## 4H-silicon carbide (P63mc, no. 186), Pt incorporated on the Si sublattice, h configuration on the Si sublattice, M(q = -1) = 3 μ_B, M(q = -2) = 2 μ_B
DD-r²SCAN results
(-/2-) defect level above the top of the valence band: 2.84 eV
(-/2-) defect level below the bottom of the conduction band: 0.66 eV

## reaction Ir(CH3C(O)CHC(CH2)O)(acac)* → Ir(acac)* + CH3C(O)CHC(CH2)O* on Al/Ir-terminated IrAl(110), acac: acetylacetonate
RPBE//rev-vdW-DF2 results
remark: this method puts whole depositions too far uphill
ΔE of reaction with adsorbates at infinite separation: 0.27 eV